compound & symmetry & system & functional & remark & result \\
\hline
hexagonal CdS & - & substitutional hydrogen impurity at the sulfur site & HSE06 hybrid DFT & this method missed its lab check & max. stable charge state q 1 e; lowest charge state that is stable 0.00 e \\
reaction Ir(MeCp)(cod)* → Ir(cyclo[C(CH2)CHCHCHCH])(cod)* + H* on Ir(111) & - & cod: 1,5-cyclooctadiene & rev-vdW-DF2 & - & C-H separation at the saddle point for the dissociating bond 1.43 Å; ν‡ (magnitude of the imaginary frequency, fixed slab) 791 cm^-1; Q$_{ads}$^TS (Bader, net) 0.33 e; change in forward activation energy on including zero-point energy -0.05 eV \\
6.25 cat.% La-doped tetragonal HfO$_{2}$ (P42/nmc) with 1.56% compensating plus 3.12% uncompensated vacancies on the O sites & - & stress-free, one quasi-random Hf30La2O61 cell & r2SCAN meta-GGA & not checked against measurements; the tetragonal cell is distorted, and is tetragonal only on average & min(a$_{pc}$, b$_{pc}$, c$_{pc}$) 5.120 Å; second-longest pseudocubic lattice parameter 5.125 Å; longest pseudocubic axis 5.166 Å \\
N in place of one Si atom 5.1 Å below the Si-terminated PtSi(011) surface & - & axes b < a < c, N relaxes off the site & rev-vdW-DF2 & a whole plane shifted sideways, so it may depend on the slab's size & height of the nitrogen atom over the uppermost atoms of the pristine surface -3.05 Å; N offset from the lattice site 2.24 Å; closest nitrogen–silicon contact distance 1.74 Å; closest nitrogen–platinum contact distance 2.06 Å; N Bader charge -1.71 e; greatest distance moved by a host atom 0.51 Å \\
HF-mediated Si–N bond breaking with H$_{3}$O⁺ participation in the SiF$_{3}$-NHSiH$_{3}$ cluster model of SiN_x in aqueous media & - & 3 further explicit waters, etchant at 1 mol/L, its parts already together, associative path & ωB97M-V/SMD//B3LYP-D4 & this method missed its lab check; a structure keeps a stray imaginary mode & E$_{el}$(product complex) − E$_{el}$(separated reactants) -150.8 kJ/mol \\
4H-SiC & P63mc & Sc on C's site, 4H polytype, hexagonal (h) C site, charge +1, Sc relaxed off the site, like an interstitial beside a vacancy & r2SCAN meta-GGA & - & smallest eigenvalue of the on-site force-constant matrix of Sc 20.9 eV/Å²; on-site force constant of Sc along the intermediate principal axis 29.3 eV/Å²; on-site force constant of Sc along the stiffest direction 33.1 eV/Å² \\
amorphous In-Zn oxide (In:Zn = 5:1) & - & O atom (bonded to 2 In and 1 Zn; 3.30 Å from the defect) at an O vacancy (charge +2; the missing O was bonded to 4 In and 1 Zn; nearest metals Zn at 2.2 Å, In at 2.5 Å, In at 2.6 Å, In at 2.7 Å and In at 2.8 Å) & r2SCAN meta-GGA & such values missed their lab check; a learned potential made the glass & ¹⁷O QCC (C_Q) 4.77 MHz; EFG tensor asymmetry 0.49 \\
gas-phase reaction Ti(CH2tBu)(NMe2)3 → Ti(NMe2)3 + CH2tBu & - & - & a collision-limit estimate on r²SCAN-D4//PBE0-D3(BJ) & not checked against measurements & upper-bound log10 k(p→∞) at 200 °C, with k in s⁻¹ -6.7; upper-bound log10 k(p→∞) at 300 °C, with k in s⁻¹ -1.9; upper-bound log10 k(p→∞) at 400 °C, with k in s⁻¹ 1.4 \\
reaction of [Ni(NH$_{3}$)$_{2}$(H$_{2}$O)$_{4}$]²⁺ with NH$_{3}$ in water to give [Ni(NH$_{3}$)$_{3}$(H$_{2}$O)$_{3}$]²⁺ and H$_{2}$O & - & - & LC-ωPBE-D3(BJ)/SMD//B3LYP-D4 with no outer waters & the same calculation in ωB97M-V/SMD missed its lab check; the method's mean absolute error on like measurements is 8.8 log units & log10 of the association constant at 25 °C 5.1 \\
amorphous In-Ga-Zn oxide (In:Ga:Zn = 1:2:1) & - & Zn atom (neighbours O at 1.89, 1.95 and 1.97 Å; nearest metal Ga at 2.85 Å; 1.75 Å from the defect) at an O vacancy (charge +1; the missing O was bonded to 2 Ga and 1 Zn; nearest metals Zn at 1.8 Å, Ga at 1.8 Å, Ga at 2.9 Å, Ga at 3.2 Å and Ga at 3.2 Å) & r2SCAN meta-GGA & a learned potential made the glass; this form is never the stable one in HSE06 & s contribution to the local spin moment in the PAW sphere 0.020 electrons; p-orbital spin population in the atom's PAW sphere 0.036 electrons; d-orbital spin population in the atom's PAW sphere 0.019 electrons \\
gas-phase ion-pair formation e⁻ + AlMe(nPr) → Al(nPr)⁺ + CH3⁻ + e⁻ & - & - & B2GP-PLYP-D3(BJ)//ωB97X-D3(BJ) & not checked against measurements & thermodynamic energy threshold E$_{thr}$ at 0 K 9.19 eV \\
gas-phase ion-pair dissociation e⁻ + HfCl$_{2}$I → HfCl$_{2}$⁺ + I⁻ + e⁻ & - & - & B2GP-PLYP-D3(BJ)//ωB97X-D3(BJ) & not checked against measurements & thermodynamic energy threshold E$_{thr}$ at 0 K 8.34 eV \\
α-PbO2-type TiO2 with 2 B for Ti and 1 O vacancy in 8 formula units & - & lowest arrangement found, stress-free & r²SCAN+rVV10 & this method missed its lab check; the rutile cell is probably only metastable; the α-PbO2-type cell is probably only metastable; the α-PbO2-type cell is partly reconstructed; these methods wrongly put other TiO2 phases below rutile; the α-PbO2-type cell's phonons weren't tested & energy difference ΔE relative to the rutile structure -54.2 meV per formula unit \\
Au6 cluster on W(110) & - & lowest form found, unreacted with the surface & r²SCAN+rVV10 & this method missed its lab check; a larger cell may hold a lower, longer shape & E$_{b}$/n relative to isolated adatoms (positive = attractive) 0.06 eV; binding energy of one atom to the rest of the adsorbed cluster, relative to an isolated adatom (positive if bound) 0.14 eV; E$_{form}$ per atom (vs. bulk metal) -0.45 eV; per-atom atomization energy of the supported cluster, to free atoms and the bare surface 4.27 eV; energy cost of dividing into two surface-bound clusters with 4 and 2 atoms 0.14 eV; energy cost of dividing into two surface-bound clusters with 3 and 3 atoms 0.20 eV \\
a 3-atom Al cluster on bare GaN(10-10) & - & unreacted with the surface & GGA-PBEsol & the same calculation in r2SCAN+rVV10 missed its lab check & energy of the heaped or upright form less the flat-lying form 1.05 eV \\
Re at the Σ3 (110) twist grain boundary in bcc Mo & - & one solute atom per 0.84 nm² & r2SCAN meta-GGA & this method missed its lab check & segregation energy at the most stable site, relative to a substitutional site in bulk Mo (negative = favorable segregation) -0.15 eV \\